amorphous In-Zn oxide (In:Zn = 1:3), O atom (bonded to 1 In and 3 Zn; 3.64 Å from the defect) at an O vacancy (charge +2; the missing O was bonded to 1 In and 3 Zn; nearest metals Zn at 2.2 Å, Zn at 2.4 Å, Zn at 2.4 Å, In at 2.6 Å and Zn at 3.1 Å); LAK on r2SCAN geometries (remark: such values missed their lab check; a learned potential made the glass); quadrupole coupling C_Q of ¹⁷O -3.43 MHz
non-polar orthorhombic (Pbcn) HfO2 with Ca on 3.12% of the cation sites, compensating vacancies on 1.56% of the O sites and uncompensated vacancies on 3.12% of the O sites, stress-free, one quasi-random Hf31CaO61 cell; DFT-PBEsol (remark: not checked against measurements); shortest edge of the pseudocubic cell 4.923 Å; middle edge of the pseudocubic cell 5.190 Å; longest edge of the pseudocubic cell 5.671 Å
aqueous oxidation of the Si-H bond of Si-H on the dimer of a nine-atom cage cut from Si(100) and capped with H (a cluster model of silicon) by H2SO5, 3 additional explicit water molecules, 1 M preassociated etchant, single-step oxidation; r2SCAN-D4/SMD//B3LYP-D4 (remark: this method missed its lab check); Gibbs energy of the reactant complex relative to the separated reactants (25 °C) 29.6 kJ/mol; Gibbs energy of the transition state relative to the separated reactants (Si-O forms, H-O forms, Si-H breaks, O-O breaks and H transfer, 25 °C) 68.0 kJ/mol; Gibbs energy of the product complex relative to the separated reactants (25 °C) -383.9 kJ/mol
SiO2(101) (α-cristobalite, 4.9 single silanols/nm²), band of the O-H stretch of OH bonded to two Hf (one mode per cell) at the reacting site after the step Hf-O-H* + Hf(NMe2)4 → Hf-O-Hf(NMe2)3* + HNMe2 (earlier: HfCl4 binds at O-H and loses Cl as HCl, then H2O replaces the grafted group's Cl with OH, releasing HCl (three times)), in-plane cell area of 1.6 nm²; r2SCAN+rVV10 (remark: not checked against measurements; the product may have lower forms); infrared intensity (per cell, field normal to the surface) 1.3 km/mol
the reaction NiCpN* → Ni(Cp)* + N* on Al-terminated NiAl(100); rev-vdW-DF2 (remark: this method missed its lab check); activation barrier from the adsorbed reactant 0.45 eV
H-passivated 4H-SiC(000-1), one H per surface C, after H→I exchange of 9.2 atoms per nm², surface area of 0.98 nm² per cell; r2SCAN+rVV10 (remark: on the hexagonally stacked one of this polytype's two terraces; this coverage is unstable against its neighbours, or a lower structure was missed); mean Bader charge before the modification (surface C bonded to 1 I of the added atoms) -2.19 e; mean Bader charge after the modification (surface C bonded to 1 I of the added atoms) -2.26 e; mean length of the intact back bonds to Si before the modification (surface C bonded to 1 I of the added atoms) 1.873 Å; mean length of the intact back bonds to Si after the modification (surface C bonded to 1 I of the added atoms) 1.881 Å
fluorinated (-111) surface of monoclinic HfO2 with 18.3 F atoms per nm², C atom (bonded to 2 C and 2 Co) of intact adsorbed dicobalt hexacarbonyl tert-butylacetylene, adsorbate coverage of 0.76 per nm²; HSE06 ΔSCF on r2SCAN+rVV10 geometries (remark: its lab check passed, but had no case like this; the surface is metastable, as it has a lower form; a bond of the surface opens; less sure, as electrons probably drifted into a level that the hole pulls down); core-level C 1s binding energy (from the vacuum level of the adsorbate-free surface, calibrated to one measured line) 290.43 eV
F_i in a-In-Ga-Zn-O (In:Ga:Zn = 2:2:1), mean of the values at the individual sites; HSE06 (relaxed in HSE06) (remark: a learned potential made the glass; not checked against measurements; a lower hop is often missed; one hop doesn't show how mobile it is); lowest single-hop barrier (charge -1, F moves to another place) 0.85 eV
cubic ordered In0.25Al0.75As (space group P-43m), Ni_Al center, atomically ordered alloy; r2SCAN with HSE06 band edges (remark: this method missed its lab check on levels); zero phonon line (electron capture at charge 0) 1.51 eV; relaxation energy (electron capture at charge 0) 0.21 eV; mean phonon energy (electron capture at charge 0) 23 meV; lower bound on the Huang Rhys factor (electron capture at charge 0) 9.1; classical barrier to nonradiative capture (electron capture at charge 0) 2.07 eV; emission width at 300 K (electron capture at charge 0) 0.25 eV
monoclinic ZrO2, (Vac_O + Ca_Zr) complex, charge -1, spin 1/2, on the O site with 3 Zr at a mean 2.09 Å, about C1 symmetry, nucleus: Zr with 6 O at 2.05 to 2.27 Å, 3.48 Å from the atom with the most spin; DD-PBE0 on HSE06 geometries; net spin on the atom (in its Voronoi cell) 0.244 electrons
indium zinc oxide (amorphous, 5 In per 1 Zn), O atom (bonded to 3 In; to 4 In without the defect; 2.70 Å from the defect) at an O vacancy holding two H (charge +2; as one H on metal and a hydroxyl; the missing O was bonded to 2 In and 1 Zn; nearest metals Zn at 1.9 Å, In at 2.3 Å, In at 2.5 Å, Zn at 2.7 Å and In at 3.4 Å); DFT-r2SCAN (remark: such values missed their lab check; a learned potential made the glass); quadrupole coupling C_Q of ¹⁷O 5.70 MHz; field-gradient asymmetry η 0.24
clean NiSi(010) (Pnma setting, b the shortest axis), C atom (bonded to H and 2 C, and to Ni of the surface) of intact adsorbed CpH, adsorbate coverage of 0.89 per nm²; r2SCAN+rVV10 (remark: the thin slab distorts; the surface is metastable, as it has a lower form); bond length C-H 1.08 Å; shortest bond length C-C 1.36 Å; longest bond length C-C 1.52 Å; bond length C-Ni (to the surface) 2.31 Å; height above the adsorbate-free surface's top heavy atom 2.2 Å
Si(100)-(2×1) passivated with one Cl per dimer atom (two per dimer), etch step (*Si)2(*SiCl)SiCl + Cl(g) → (*Si)(*SiCl)SiCl2 + *Si• (Cl• breaking the Si-Si back bond; biaxially strained by +2%), surface area of 1.23 nm² per cell; transition-state theory on HSE06-D3(BJ)//r2SCAN+rVV10 with a CCSD(T) cluster correction (remark: this method missed its lab check on barriers; a barrierless path may exist; semilocal DFT tends to lower or remove radicals' barriers; the saddle may be that of another motion; without the halogen atom's spin-orbit coupling); log10 of the rate of crossing the barrier in s⁻¹ (from the gas at 1 Torr, per free site, 25 °C) 3.5; log10 of the rate of crossing the barrier in s⁻¹ (from the gas at 1 Torr, per free site, 250 °C) 3.7; log10 of the rate of crossing the barrier in s⁻¹ (from the gas at 1 Torr, per free site, 600 °C) 3.9
gas-phase reaction MoO2Br2 + SiH(OSiH3)3 → MoH(O)2Br + SiBr(OSiH3)3, second reactant: a molecular model of a hydride; surface modeled: silica; ωB97X-D3(BJ); reaction entropy at 298 K and 1 bar 15.6 J/(mol K)
Al2SiO5 on GaN(0001), N atom (bonded to 1 Ge at 1.90 Å and 3 Ga at 1.98 to 2.00 Å; bonded to the added Ge; 1.5 Å into the GaN from the interface at the Ga face (0001) of GaN) at a Ga dangling bond (backed by three N) with Ge in place of the Ga (charge +1; spin moment 1 μB; 0.9 Å into the GaN from the interface at the Ga face (0001) of GaN) in a stack; PBEsol ΔSCF on HSE06 geometries (remark: atoms' shifts narrowly missed their lab check; one small model of the interface); initial-state part of the N 1s shift (relative to the same atom without the defect) 1.03 eV; final-state (screening) part of the N 1s shift (relative to the same atom without the defect) -0.20 eV
bare cubic TaN(100), distorted, C atom (bonded to O and Co; one of 2 alike) of intact adsorbed dicobalt hexacarbonyl tert-butylacetylene, coverage 0.65 per nm²; RPBE ΔSCF on r2SCAN+rVV10 geometries (remark: its lab check passed, but had no case like this; the thin slab distorts; the surface is metastable, as it has a lower form; a lower magnetic state wasn't used; partly dissociated, with a bond stretched by over 18%; the slab is probably too thin, so it may be 0.4 eV off); core-level C 1s binding energy (from the Fermi level, calibrated to one measured line) 285.95 eV
α-Ge, Pd_Ge center, net magnetization 0 μB (q = 0), 1 μB (q = -1); DD-r2SCAN (remark: the spin is unsure; such values missed their lab check); emission width at 0 K (electron capture at charge 0) 0.04 eV; emission width at 0 K (hole capture at charge -1) 0.06 eV
a free-standing (001) film of 6 cation layers cut from polar orthorhombic (Pca21) ZrO2, polar axis c, 1×2 cell, with 2 × (OH⁻ added on the positive face and H⁺ added on the negative face), doped with 1 Zn for Zr and 1 O vacancy per 53 Å² cell, dopants in the middle layers; PBEsol on r2SCAN+rVV10 geometries (remark: not checked against measurements; the doped film is only metastable; includes a rearrangement of a face); solution energy (taking up wurtzite ZnO and giving off monoclinic ZrO2) 0.687 eV per Zn
AlI3 adsorbed on Al-terminated θ-CuAl2(001) precovered with 6.8 I per nm², 1.46 nm² cell; rev-vdW-DF2 (remark: the surface itself rearranges); net Bader charge on the adsorbate 0.02 e; work function change on adsorption -0.06 eV; highest harmonic wavenumber of the adsorbate 412 cm-1
F-modified Al(111) (1.2 F nm⁻² added to the bare surface), recoil ejection of AlF from the surface, recoil: 2.57 eV to whole AlF, direction: outward normal, Al-Al bonds to surface: 6, depth of group's Al below highest atom: 1.69 Å, cell: 0.83 nm², temperature: 0 K, one trajectory; r2SCAN molecular dynamics; magnetic moment within the AlF's atomic spheres (at 16.17 fs) 0.00 μB; magnetic moment within the AlF's atomic spheres (at 33.45 fs) 0.00 μB; magnetic moment within the AlF's atomic spheres (at 52.62 fs) 0.00 μB; magnetic moment within the AlF's atomic spheres (at 75.51 fs) 0.00 μB; magnetic moment within the AlF's atomic spheres (at 108.2 fs) 0.00 μB; magnetic moment within the AlF's atomic spheres (at 157.23 fs) 0.00 μB
the reaction SiH3SiH2* → SiH3* + SiH2* on Si/Ti-terminated Ti5Si3(0001); optB88-vdW//rev-vdW-DF2 (remark: not checked against measurements; the program warned about an electronic state); reaction energy (each species adsorbed separately) -0.92 eV
dimerized Si0.5Ge0.5(100)-(2×1) with all dimer atoms singly capped by hydrogen, etch step (*Ge)(*Si)(*SiH)GeH + Cl2(g) → (*Ge)(*SiH)GeHCl + *SiCl (Cl2 breaking the Ge-Si back bond), Ge with H at 1.54 Å, Si at 2.40 and 2.46 Å and Ge at 2.44 Å in the initial state, 2.40 Å bond ruptured, 1.22 nm² per cell; RPBE//r2SCAN+rVV10 (remark: not checked against measurements; one random arrangement of the alloy); reaction energy (from the separated reactants to the product) -1.10 eV
the gas-phase dissociation CrO2(OH)(OiPr)⁺ → CrO(OH)(OiPr) + O⁺; ωB97M-V//ωB97X-D3(BJ) (remark: not checked against measurements; the double hybrid and the other functionals disagree; the ion is at best metastable); dissociation energy at 0 K 7.84 eV
interfacial boron interstitial in coincidence-matched C54-TiSi2(001)/TiN(111) with the TiN slab terminated by N, one solute atom per 1.38 nm², matched at 7:19 surface cells, rotated by 4.2°, TiN strained by -3.1% and -3.6%, with a the shortest axis and c the longest; DFT-r2SCAN (remark: this method missed its lab check; an idealized interface, with no sites tried inside the TiN; may depend strongly on the coverage; the host has moments that may be an artifact; the conductor would break within itself first; the fracture surfaces are metastable); Rice-Wang change in the work of separation per solute atom (negative if embrittling) (solute on the TiN fracture surface) -2.55 eV; change in the work of separation per area (solute on the TiN fracture surface) -0.30 J/m²
Y segregated to the coincidence interface between Cu(111) and Ru(0001), most favourable solute site, one atom per 0.72 nm² of interface, 13:12 surface-cell matching, twisted by 16.1°, Ru lattice strained -2.7% and -2.7%; DFT-r2SCAN (remark: an idealized interface, with no sites tried inside the Ru); shortest Y-Ru distance from the solute 2.48 Å; shortest Y-Cu distance from the solute 2.70 Å; Bader charge of the Y solute 1.51 e; Voronoi volume of the Y solute 14.8 Å³
amorphous phase of In-Ga-Zn-O with 5:1:6 cation stoichiometry, O atom (bonded to 2 In and 2 Zn; 3.47 Å from the defect) at an O vacancy holding two H (charge 0; as one H on metal and a hydroxyl; the missing O was bonded to 2 In and 1 Ga; nearest metals Ga at 1.9 Å, In at 2.3 Å, In at 2.5 Å, Zn at 3.2 Å and Zn at 3.8 Å); HSE06 on r2SCAN geometries (remark: such values missed their lab check; a learned potential made the glass; it may ionize in a larger cell); quadrupole coupling C_Q of ¹⁷O 1.62 MHz
bulk ZrF4 (space group C2/c), etch reaction ZrF4(s) + 3 Htfac(g) → ZrF(tfac)3(g) + 3 HF(g) (tfac = trifluoroacetylacetonate); r2SCAN+rVV10; overall reaction energy per atom removed 2.26 eV
TiN(111), with a full layer of O in the places of the next N, and H on one O in three, band of the antisymmetric Ti-O stretch of OH bonded to three Ti (8 modes per cell), 0.9 nm² cell; DFT-PBEsol (remark: an idealized termination); mean length of the stretching bonds 2.129 Å
BAs (space group F-43m), Fe on B's site at the B core of the 90° Shockley partial, Burgers vector 1/6⟨112⟩, line along ⟨110⟩, glide plane (111), core structure: glide set, with the double-period reconstruction, one defect per 13.5 Å of line; DFT-r2SCAN (remark: this method missed its lab check in Si); binding energy to the dislocation (positive if they attract, Fermi level 0.11 eV above the valence band) 1.59 eV; binding energy to the dislocation (positive if they attract, Fermi level 0.54 eV above the valence band) 1.52 eV
protolytic elimination of HF from Ru(OH)F4 + H2O to form Ru(OH)2F3 in the gas phase; CCSD(T)//ωB97X-D3(BJ) (remark: the same calculation in ωB97M-V missed its lab check on transition metals' reaction enthalpies); reaction enthalpy at 298 K -31.6 kJ/mol
gaseous Zr(NHMe)(OMe)3, name: trimethoxo(methylamido)zirconium; binary-encounter-Bethe (BEB) theory on G0W0 levels//ωB97X-D3(BJ) (remark: not checked against measurements); electron-impact ionization rate coefficient (Maxwellian electrons, kT = 2 eV) 7.4e-16 m³/s; electron-impact ionization rate coefficient (Maxwellian electrons, kT = 3 eV) 5.6e-15 m³/s; electron-impact ionization rate coefficient (Maxwellian electrons, kT = 5 eV) 3.4e-14 m³/s; electron-impact ionization rate coefficient (Maxwellian electrons, kT = 10 eV) 1.7e-13 m³/s
hydroxylated (0001) surface of α-Al2O3 with a bridging OH density of 15.3 nm⁻², C atom (in a molecule with no bond to the surface; bonded to H, 2 C and Hf; one of 8 alike) of intact adsorbed Hf(MeCp)2Me(OMe), adsorbate coverage of 0.73 per nm²; HSE06 ΔSCF on r2SCAN+rVV10 geometries (remark: its lab check passed, but had no case like this); core-level C 1s binding energy (from the vacuum level of the adsorbate-free surface, calibrated to one measured line) 289.11 eV